Simulation summary

[GGA-PBEsol] spinel zinc gallium oxide [Fd-3m], uniaxially strained by -0.5% along [111]: energy relative to the unstrained cell = 0.224 meV/atom, uniaxial stress, positive in tension = -1.385 GPa